TASK predicts that Cu<sub>3</sub>Pt [Pmm2] has a R(589 nm) of 61.43 %, a refractive index at 589 nm of 2.499, an absorption index k at 589 nm of 3.698, a refractive index at 193 nm of 1.385 and an absorption index k at 193 nm of 1.696. r²SCAN predicts that AgCuF6 [P312] (+2.4% shear strain between [1-100] and [0001]) has a R(589 nm) of 39.71 %, a refractive index at 589 nm of 1.814, an absorption index k at 589 nm of 2.029, a refractive index at 193 nm of 0.782 and an absorption index k at 193 nm of 0.193. PBEsol predicts that Mn7Pt [P4/mmm] (remark: not the ground state; doubtful) has a R(589 nm) of 69.00 %, a refractive index at 589 nm of 4.171, an absorption index k at 589 nm of 5.203, a refractive index at 193 nm of 1.053 and an absorption index k at 193 nm of 2.241. r2SCAN+D3(BJ) predicts that AgAuCl4 [C2/m] (on the lattice of AgAuBr4) has a R(589 nm) of 13.19 %, a refractive index at 589 nm of 2.139, an absorption index k at 589 nm of 0.044, a refractive index at 193 nm of 2.043 and an absorption index k at 193 nm of 0.457. r²SCAN predicts that Al<sub>2</sub>InN<sub>2</sub>As [P3m1] (remark: doubtful) has a R(589 nm) of 46.57 % and a refractive index at 589 nm of 1.647. r²SCAN predicts that K2VFCl4 [P4/mmm] has a R(589 nm) of 7.580 %, a refractive index at 589 nm of 1.758, an absorption index k at 589 nm of 0.040, a refractive index at 193 nm of 1.654 and an absorption index k at 193 nm of 0.485. MS2 predicts that TaRuPb<sub>2</sub>O<sub>6</sub> [P4/mmm] has a R(589 nm) of 27.56 %, a refractive index at 589 nm of 3.183, an absorption index k at 589 nm of 0.279, a refractive index at 193 nm of 2.120 and an absorption index k at 193 nm of 1.774. r²SCAN predicts that MnCo2Ga3 [P4/mmm] has a R(589 nm) of 47.11 %, a refractive index at 589 nm of 2.727, an absorption index k at 589 nm of 2.595, a refractive index at 193 nm of 2.268 and an absorption index k at 193 nm of 2.721. PBEsol predicts that HgPbSSe [P2/m] has a R(589 nm) of 60.80 %, a refractive index at 589 nm of 4.114, an absorption index k at 589 nm of 3.978, a refractive index at 193 nm of 1.121 and an absorption index k at 193 nm of 1.625. rev-vdW-DF2 gives rhombohedral graphite (C) [R-3m] (uniaxial strain ε = +0.5% along [11-20]) a R(589 nm) of 28.18 %, a refractive index at 589 nm of 2.579, an absorption index k at 589 nm of 1.247, a refractive index at 193 nm of 0.947 and an absorption index k at 193 nm of 0.416. Experimentally, unstrained C (diamond, Fd-3m) has a refractive index of 2.42 (at 514.5 nm). r²SCAN gives PtRh<sub>2</sub>Mg<sub>6</sub> [P-3m1] (under biaxial strain of +2% in the (0001) plane, other dimensions fixed) a R(589 nm) of 53.41 %, a refractive index at 589 nm of 2.302, an absorption index k at 589 nm of 2.976, a refractive index at 193 nm of 0.926 and an absorption index k at 193 nm of 1.572. mBJ gives gray Se a R(589 nm) of 28.87 %, a refractive index at 589 nm of 3.292, an absorption index k at 589 nm of 0.301, a refractive index at 193 nm of 1.882 and an absorption index k at 193 nm of 0.906. In experiments on Se (P3121), the refractive index is 2.737 (trigonal, class 32, single crystal, at 1150 nm, in the basal plane). r2SCAN+rVV10 gives Sn<sub>2</sub>CrHf<sub>6</sub> [P-62m] a R(589 nm) of 49.44 %, a refractive index at 589 nm of 3.271, an absorption index k at 589 nm of 2.764, a refractive index at 193 nm of 1.556 and an absorption index k at 193 nm of 2.073. r²SCAN predicts that Mn2IrCo2PdGa2 [P-4m2] (at 8 GPa) has a R(589 nm) of 49.13 %, a refractive index at 193 nm of 1.702 and an absorption index k at 193 nm of 1.990. PBEsol gives Al<sub>3</sub>Mo<sub>2</sub> [I4/mmm] (at 6 GPa) a R(589 nm) of 56.17 %, a refractive index at 589 nm of 3.112, an absorption index k at 589 nm of 3.390, a refractive index at 193 nm of 2.024 and an absorption index k at 193 nm of 2.952. PBEsol predicts that Cu6SnO8 [Fm-3m] (at 6 GPa) has a R(589 nm) of 23.97 %, a refractive index at 589 nm of 2.658, an absorption index k at 589 nm of 0.777, a refractive index at 193 nm of 1.464 and an absorption index k at 193 nm of 1.214.